Computed values

a 5-atom Mn cluster on Ir(111), unreacted with the surface by PBEsol (remark: the same calculation in r2SCAN+rVV10 missed its lab check) -> flat-lying to heaped or upright conversion energy 1.45 eV
Mg_5 cluster on α-cristobalite SiO$_2$(101) with 4.9 single silanols per nm², non-reacted adsorption configuration by rev-vdW-DF2 (remark: the same calculation in r2SCAN+rVV10 missed its lab check; may include a change of the surface itself) -> flat-lying to heaped or upright conversion energy -0.57 eV
4-atom Ti cluster on the Ag(111) surface, non-reacted adsorption configuration by PBEsol (remark: the same calculation in r2SCAN+rVV10 missed its lab check) -> flat-lying to heaped or upright conversion energy 0.47 eV
2-atom bismuth cluster supported on clean CoSi$_2$(111) with Si-Co-Si trilayer termination, non-reacted adsorption configuration by r²SCAN+rVV10 (remark: this method missed its lab check) -> flat-lying to heaped or upright conversion energy 3.16 eV
Nb cluster with 4 atoms on θ-TaN(0001), the next N sites being fully occupied by NH, non-reacted adsorption configuration by RPBE (remark: the same calculation in r2SCAN+rVV10 missed its lab check; a larger cell may hold a lower, longer shape; rests on an intact structure that is metastable against reacting with the surface; an idealized termination) -> flat-lying to heaped or upright conversion energy -3.23 eV
Fe_4/1T-HfS$_2$ (monolayer), non-reacted adsorption configuration by HSE06+D3(BJ)//r²SCAN+rVV10 (remark: the same calculation in r2SCAN+rVV10 missed its lab check; the program warned about an electronic state) -> flat-lying to heaped or upright conversion energy 0.16 eV
Fe_3 on single-layer MoSe$_2$, non-reacted adsorption configuration by r²SCAN+rVV10 (remark: this method missed its lab check; rests on an intact structure that is metastable against reacting with the surface; the flat form isn't level) -> flat-lying to heaped or upright conversion energy -0.04 eV
a 4-atom In cluster on Si(111), with one CH3 on each top Si atom, unreacted with the surface by PBEsol (remark: the same calculation in r2SCAN+rVV10 missed its lab check) -> flat-lying to heaped or upright conversion energy 0.03 eV